Calculated properties

formula; symmetry; system; theory; remark; result
TiWN2; P4/mmm; -; r2SCAN meta-GGA; -; "density of electronic states g(E) within roughly 0.2 eV on either side of the Fermi level 0.490 states/eV per atom; Fermi-surface average of vF 6.524 10⁵ m/s"
RuAl2Co; Fm-3m; under 15 GPa; DFT (PBEsol); -; "lattice constant a 5.689 Å; mass density 7.717 g/cm3; average nearest-neighbour interatomic distance 2.464 Å; minimum first-shell coordination distance d_min of Al 2.464 Å; maximum first-shell bond length around aluminum 2.464 Å; volumetric change -6.207 %"
Ta2NbSi6; C222; -; r2SCAN meta-GGA; -; maximum first-shell bond length around silicon 2.841 Å
ordered MgS0.5Se0.5; P3m1; uniaxial ε_[0001] = +2%, ε⊥ = 0; SevenNet-l3i5+D3(BJ) (machine-learned potential); -; "E(ε) − E(0) 2.407 meV/atom; uniaxial stress (tension positive) 1.610 GPa"
Ni2PtPd; P4/mmm; -; DFT (PBE); -; "density of electronic states g(E) within roughly 0.2 eV on either side of the Fermi level 1.510 states/eV per atom; Fermi-surface average of vF 2.633 10⁵ m/s; spin polarization around the Fermi energy -67.21 %; largest local magnetic moment (spin contribution) 0.771 μ_B; intraband plasma frequency ωp (isotropic average) 6.260 eV; ωp (basal plane) 6.452 eV"
Sc2TaNbO8; C2; -; r2SCAN meta-GGA; doubtful; mh* (harmonic average over directions) 2.307 m_0
MgYAuPb; F-43m; -; DFT (PBE); -; enthalpy of formation -0.5 eV atom⁻¹
RuRhCo8; P3m1; +2% uniaxial strain along [11-20]; MACE-MPA-0 (machine-learned potential); -; V/N 12 Å^3/atom